{"formula": "single Al adatom at a B-type step on Al(111) with 50% Zn in the edge row, at every other site", "xc": "transition-state theory on r²SCAN+rVV10", "remark": "this method missed its lab check on barriers; the adatom is metastable, as it's lower once it enters or rearranges the surface; the added element's arrangement is assumed", "rate per path of hopping on the terrace (25 °C) [s⁻¹]": 3.9e+10, "rate per path of hopping on the terrace (100 °C) [s⁻¹]": 9.5e+10}
{"formula": "single Bi adatom at a close-packed step of Au(100)", "xc": "transition-state theory on RPBE with r²SCAN+rVV10's prefactor", "remark": "the same calculation in r2SCAN+rVV10 missed its lab check on barriers", "rate per path of hopping on the terrace (25 °C) [s⁻¹]": 0.49, "rate per path of hopping on the terrace (100 °C) [s⁻¹]": 160, "rate per path of hopping on the terrace (250 °C) [s⁻¹]": 120000, "rate per path of hopping on the terrace (400 °C) [s⁻¹]": 4.6e+06}
{"formula": "one W adatom at the triangular-microfaceted B step of the Ru(0001) surface", "xc": "transition-state theory on PBEsol", "remark": "the same calculation in r2SCAN+rVV10 missed its lab check on barriers; the adatom is metastable, as it's lower once it enters or rearranges the surface", "rate per path of hopping on the terrace (25 °C) [s⁻¹]": 77, "rate per path of hopping on the terrace (100 °C) [s⁻¹]": 9900, "rate per path of hopping on the terrace (250 °C) [s⁻¹]": 2.5e+06, "rate per path of hopping on the terrace (400 °C) [s⁻¹]": 5.4e+07}